1. trigonal In₂AuNiPd (P3m1): HISS density of states N(E) averaged over approximately EF ± 0.2 eV 0.312 states/eV per atom
2. monoclinic VNaCs₂O₄ (P2₁/m), (0 1 0) face, 6.1 Å film: DFT-HSE06 conduction band minimum below the vacuum level 0.8 eV
3. tetragonal Ti₂Ba₃O₆ (I4/mmm), Sn substitutional on Ti (SnTi), 1 in 6: PBEsol+DMFT largest lasting magnetic moment of any d shell in the paramagnetic regime 0.562 μ_B, largest instantaneous d-shell magnetic moment 1.382 μ_B
4. tetragonal ZnAu₂Sc₂Mg₃ (P4̄m2), Ga substitutional on Zn (GaZn), 1 in 4: SevenNet-0 (machine-learned potential) substitutional energy -0.2 eV
5. rhombohedral Al₅P₃AsSb (R3m): DFT-PBEsol softest optical mode frequency at q = 0 (negative if unstable) 44.67 1/cm
6. orthorhombic Rh₂Ta (Cmcm), (0 0 1) face, 5.8 Å film: DFT-HSE06 (remark: doubtful: it includes the strain energy of another functional's geometry) surface energy γ 2.7 J/m²
7. orthorhombic Ga₅InAs₃Sb₃ (Pmm2), neutral As-on-Sb antisite defect (AsSb) (site 1 of 3), 24-atom cell, from the pure elements: PET-OMat-S+D3(BJ) (machine-learned potential) energy of formation -0.4 eV
8. rhombohedral TiZr₃Se₈ (R3̄m), isolated sheet, 1 layer: HSE06+D3 ionisation energy 6.0 eV